Computed values

bare molybdenum(110), reaction GaCl3 → GaCl2* + Cl* at a full inhibitor layer of butanethiol (bound by BuSH → C4H9S* + ½ H2; 5.9 per nm²), A = 1.54 nm² per cell / rev-vdW-DF2//r2SCAN+rVV10 (remark: not checked against measurements; other bonds change too; the inhibitors move aside, over an unknown barrier) / energy change of reaction from isolated reactants to adsorbed products -0.91 eV
amorphous HfO2 with 6.7 OH per nm², reaction O-[C4H12NSi]* + HfCl4 → O-HfCl3* + [C4H12NSi]Cl at a full inhibitor layer of bis(dimethylamino)dimethylsilane (bound by SiMe2(NMe2)2 + H* → SiC4H12N* + C2H7N; 1.7 per nm²), 1.19 nm² cell, gas at 10 Pa / transition-state theory on rev-vdW-DF2//r2SCAN+rVV10 (remark: not checked against measurements; an unconfirmed saddle; one patch of a glass that a learned potential made; with estimated vibrations) / log10 of the net turnover frequency in s⁻¹ at 150 °C, neglecting competing reactions -20.8 / log10 of the net turnover frequency in s⁻¹ at 250 °C, neglecting competing reactions -14.3 / log10 of the net turnover frequency in s⁻¹ at 350 °C, neglecting competing reactions -10.2
gaseous SiH2FCl, name: chlorofluorosilane / ωB97M-V//ωB97X-D3(BJ) (remark: not checked against measurements; the ion is at best metastable) / negative-ion vertical detachment energy 2.19 eV
perovskite BaTiO3 with 1 Sc for Ti and 1 Ta for Ti in 8 formula units, lowest arrangement found, stress-free, space group Cm / HSE06 on r2SCAN+rVV10 geometries (remark: not checked against measurements) / calculated bandgap 3.56 eV
3-atom Pt nucleus on an Ir(111) substrate, adsorbed without reacting with the surface / RPBE (remark: the same calculation in r2SCAN+rVV10 missed its lab check) / energy of the heaped or upright form less the flat-lying form 1.21 eV
low-density a-InGaZnO4 (ρ = 5.53 g/cm³), O atom (bonded to 2 Ga and 1 Zn; 3.51 Å from the defect) at interstitial H (charge -1; as H on metal; nearest metals In at 1.9 Å, In at 2.0 Å, Zn at 2.2 Å, Ga at 3.2 Å and Zn at 3.3 Å) / r²SCAN (remark: not checked against measurements; a learned potential made the glass; usually not the lowest form at this charge; without the cell's charged background, about 0.2 eV higher per unit of positive charge; with the core hole its sign may differ) / initial-state O 1s core-level shift (CLS) from the mean O binding energy in the defect-free film 0.40 eV / defect-induced initial-state shift in the O 1s binding energy of the same atom -0.03 eV
atomic O on the Si-terminated NbSi2(10-12) surface, the most weakly bound atom of an adsorbed layer of 4.9 O atoms/nm² (5 per cell), with the others left on the surface, most stable site / rev-vdW-DF2 / largest shift in a host atom's position caused by all oxygen atoms in the cell 0.99 Å / host-lattice strain energy per cell due to all O atoms 2.24 eV
gas-phase dissociative electron attachment e⁻ + TaCl3(NMe2) → TaCl3⁻ + NMe2 / B2GP-PLYP-D3(BJ)//ωB97X-D3(BJ) (remark: not checked against measurements; a ground state's spin is unsure) / thermodynamic threshold (T = 0 K) 2.71 eV
H2SO4-facilitated splitting of the Si–N linkage of SiF3-N(SiH3)2 (a molecular model of silicon nitride) by water in aqueous media, associative route in 1 M pre-associated etchant with 3 extra explicit solvent waters / LC-ωPBE-D3(BJ)/SMD//B3LYP-D4 (remark: this method missed its lab check; ωB97M-V's Si-N barriers are far below those from measured etch rates) / overall free-energy barrier ΔG‡ (25 °C, largest climb from the reactants or any earlier minimum) 45.8 kJ/mol / log10(k_Eyring/s⁻¹) per bond at 25 °C with 1 mol/L pre-associated etchant 4.8
amorphous hydrogenated silicon carbide (a-SiC:H) containing 42 at.% hydrogen (Si40C44H60 model), one Kr atom, guest at the saddle point, in the migration bottleneck of one glass model, centred 1.53 Å from the nearest atom before gas insertion, tightest contact Kr to H 2.46 Å / r2SCAN+rVV10 (remark: the glass is a bond-switching model) / highest harmonic eigenfrequency of the guest with the glass immobilised 150 cm-1 / 2nd highest harmonic frequency of the guest (host atoms fixed) 90 cm-1
β-Si3N4 in P6_3/m, hexagonal, rhenium-on-silicon substitution, N↑ − N↓ equivalent to 1 μB at q = -4 and 2 μB at q = -5, higher-lying local minimum at q = -5 / HSE06 (remark: one charge is never the lowest (negative U); an unsure charge correction; one charge would lose its carrier to a band; such barriers missed their lab check, and real ones can be far lower) / classical thermal barrier for electron capture from the 1D configuration-coordinate model, starting charge state -4 0.33 eV / nonradiative electron capture barrier in the Marcus approximation, charge state -4 before capture 0.31 eV
gaseous Mg(SiH3)Cl, name: chloro(silyl)magnesium / ωB97M-V without VV10//ωB97X-D3(BJ) (remark: not checked against measurements) / rotationally averaged electronic polarisability in the static limit 11.4 Å³